First-principles data

formula & symmetry & system & method & shortest Y–Sb bond length, q = 0 [Å] & displacement of Y from the lattice site in charge state 0 [Å] \\
\hline
GaAlSb$_{2}$ & P$\bar{4}$m2 & Y$_{Al}$ defect, alloy with an ordered atomic arrangement & r2SCAN+rVV10 & 2.89 & 0.08 \\